Ba3HfO9Sn2 (Cmmm) by PBEsol (remark: doubtful) => m_h* (harmonic average over directions) 1.039 m_0
LaNiSi (I41md), -1% biaxial strain in the (001) plane by PBE => electronic DOS in a window of about ±0.2 eV centered on the Fermi energy 0.726 states/eV per atom
cubic diamond (carbon), -3% biaxial strain in the (001) plane, other dimensions held by PBEsol => calculated E_g (direct) 5.446 eV; vs observed: unstrained C (diamond, Fd-3m): smallest direct gap = 7.3 eV (Γ25'v to Γ15c)
nickel (Fm-3m) by PBE => magnetic moment per atom 0.6 μ_B/atom; vs observed: saturation moment per atom = 0.6 μB (bulk value)